Calculated properties

Q: What does r2SCAN give for Ti2AlC (space group P63/mmc) (MAX-phase structure, in shear on (0001) along [2-1-10], other stresses relaxed)?
A: The shortest Ti–Al bond length at peak stress among bonds present in the unstrained crystal is 2.78 angstrom, the max. Ti-Al interatomic distance at max. stress (zero-strain neighbor list) is 3.22 angstrom, the shortest Ti–C bond length at peak stress among bonds present in the unstrained crystal is 2.07 angstrom, the max. Ti-C interatomic distance at max. stress (zero-strain neighbor list) is 2.13 angstrom, the min. Al-Al distance at max. stress (neighbors defined at zero strain) is 3.04 angstrom and the longest Al–Al bond length at peak stress (bonds as defined in the unstrained crystal) is 3.06 angstrom.

Q: What does r2SCAN give for Ti_Al substitutional defect at the Σ3 (112)/[1$\bar{1}$0] symmetric tilt GB in L1₂ Al$_{3}$Sc (areal solute density 0.61 atoms/nm²)?
A: The minimum Ti-Al internuclear distance is 2.80 angstrom, the minimum Ti-Sc internuclear distance is 2.97 angstrom, the Bader charge q$_{B}$ of the Ti impurity is 0.75 e and the change in grain boundary normal expansion with respect to the clean boundary is 0.00 angstrom.